Computed values

Task: estimate the RPBE on rescaled PBEsol geometries result for the silver impurity atom on the (111) facet of Ni (nickel) (space group #225) (substitutional Ag on an edge Ni site of the {100}-microfaceted (A) step of unreconstructed (557), terrace width 12.0 Å, Ag spacing 7.3 Å along the step).
Answer: atomic magnetic moment of silver 0.0 μB